Simulation summary

r2SCAN+rVV10//rev-vdW-DF2 run on decomposition of surface-bound AlI3 to surface-bound AlI2 and iodine adatom on Mo(110) (remark: the same calculation in rev-vdW-DF2 missed its lab check; the barrier may be too low, as DFT didn't follow the whole path; it probably has a faster way to split; no saddle, as the path falls straight to the products; a reactant or product has no intact minimum) finished: maximum energy along the proposed reaction path, relative to the gas-phase reactant = -4.63 eV
r2SCAN+rVV10//rev-vdW-DF2 run on splitting of adsorbed O2 into 2 adsorbed oxygen atoms on the ruthenium (0001) surface carrying 2.9 C2H5 species per square nanometer, periodic surface cell of 1.02 square nanometres (remark: the same calculation in rev-vdW-DF2 missed its lab check on clean surfaces' barriers; the layer rearranges into a higher form than its reference, and a lower one may exist; the search may have missed a lower arrangement of the layer; any barrier to entering the layer is left out; no saddle, as the path falls straight to the products) finished: maximum energy along the proposed reaction path, relative to the gas-phase reactant = -1.88 eV